Simulation summary

ordered In0.5Al0.5P (P-4m2, tetragonal), point defect H_{i}
functional: r2SCAN
H–P nearest-neighbour bond length for charge +1: 1.40 Å
H–Al nearest-neighbour bond length for charge -1: 1.83 Å